DFT results

WMoS2Se2 [#6], Se-site As (site 1 of 4), 1 out of 8 / MACE-MPA-0+D3(BJ) (machine-learned potential) / energy of substitution: 1.11 eV